First-principles data

Neutral sulfur on the bismuth site (S_Bi) in Bi₂Ta₃S₆ (P6₃/mcm) (44 atoms per supercell, pure elements as reference) was studied in HSE (remark: doubtful: it includes the strain energy of another functional's geometry), where its formation energy equals 0.94 eV.

Within r²SCAN, a neutral B interstitial in SrRhSn (P4/nmm) (24-atom cell, from the pure elements) is found to have a formation energy of 0.92 eV.

Neutral cadmium on the mercury site (Cd_Hg) in HgCd₂SeTe₂ (Cm) (36 atoms per supercell, pure elements as reference) was studied in r2SCAN+SOC (remark: doubtful: it includes the strain energy of another functional's geometry), where its formation energy equals -0.76 eV.

Within HSE, a neutral In-on-Ta antisite in TaNi6In (P4/mmm) (32-atom cell, from the pure elements) (remark: doubtful: it includes the strain energy of another functional's geometry) is found to have a formation energy of 1.38 eV.

Within r2SCAN+D3(BJ), the neutral selenium self-interstitial (Seᵢ) in ordered Mg₀.₂Zn₀.₈Se (I-4) (30 atoms per supercell, pure elements as reference) is found to have a formation energy of 1.98 eV.

The neutral chlorine vacancy (V_Cl) (site 5 of 5) in La₂Cl₅At (Pm) (32 atoms per supercell, pure elements as reference) was studied in r2SCAN+D3(BJ)-ATM (remark: doubtful: it includes the strain energy of another functional's geometry), where its formation energy equals 4.40 eV.

Within r²SCAN, the neutral calcium vacancy (V_Ca) in ZnCaBaS₃ (Cmcm) (36 atoms per supercell, pure elements as reference) is found to have a formation energy of 7.83 eV.

The neutral magnesium vacancy (V_Mg) (site 1 of 2) in Zn₄Mg₂SSe₅ (P3m1) (48 atoms per supercell, pure elements as reference) was studied in GGA-PBEsol, where its formation energy equals 4.50 eV.

Within r²SCAN, a neutral Nb vacancy (site 4 of 4) in Nb7Mo (P4/mmm) (32-atom cell, Mo-rich) is found to have a formation energy of 3.81 eV.

The neutral titanium self-interstitial (Tiᵢ) in VTi₃C₃ (Cmcm) (28 atoms per supercell, pure elements as reference) was studied in r²SCAN, where its formation energy equals 2.53 eV.

The neutral palladium vacancy (V_Pd) in PdFeYSi₂ (I-4m2) (25 atoms per supercell, pure elements as reference) was studied in GGA-PBEsol, where its formation energy equals 1.94 eV.

Within r²SCAN, neutral gallium on the arsenic site (Ga_As) in AlGa₃P₂As₂ (Cmm2) (32 atoms per supercell, pure elements as reference) is found to have a formation energy of 2.80 eV.

Neutral sulfur on the antimony site (S_Sb) (next to 3 S and 3 Te) in Ge₂Sb₄S₃Te₅ (Cm) (42 atoms per supercell, pure elements as reference) was studied in SCAN+rVV10 (remark: doubtful: it includes the strain energy of another functional's geometry), where its formation energy equals 1.27 eV.

Within DFT-LDA, the neutral calcium vacancy (V_Ca) in RuCa₂LiO₆ (P2₁/c) (40 atoms per supercell, pure elements as reference) (remark: doubtful: it includes the strain energy of another functional's geometry) is found to have a formation energy of 8.85 eV.

Within HSE, a neutral oxygen interstitial (Oᵢ) in ordered In₀.₅Al₀.₅Se (R3m) (28 atoms per supercell, pure elements as reference) (remark: doubtful: it includes the strain energy of another functional's geometry) is found to have a formation energy of -2.18 eV.

Within r2SCAN+SOC, a neutral C interstitial in La3Cu4P4 (Immm) (33-atom cell, from the pure elements) (remark: doubtful: it includes the strain energy of another functional's geometry) is found to have a formation energy of 2.25 eV.